Crystal & System & Functional & Remark & Result \\
\hline
amorphous HfO$_2$ with 6.7 OH per 100 Å² of surface & reaction HfCl4 → HfCl3* + Cl* at a full inhibitor layer of isopropanol (bound by iPrOH + OH* → C3H7O* + H2O; 5.0 per nm²), supercell area 1.19 nm², p$_{gas}$ = 10 Pa & transition-state theory on HSE06-D3(BJ)//r²SCAN+rVV10 & not checked against measurements; from a constrained structure, not a true saddle; one patch of a glass that a learned potential made; with estimated vibrations & log10 of the rate constant of the reaction from the adsorbed state in s⁻¹ (250 °C) -0.8 \\
TiN(111), with a full layer of O in the places of the next N, and H on one O in three & tetrakis(dimethylamido)hafnium adsorbed on a full inhibitor layer of 3-hexyne (bound by hexyne + H* → C6H11*; 3.1 per nm²), 1.62 nm² cell & transition-state theory on r²SCAN+rVV10 & not checked against measurements; with estimated vibrations & log10 of the rate constant of molecular desorption in s⁻¹ (150 °C) 12.1 \\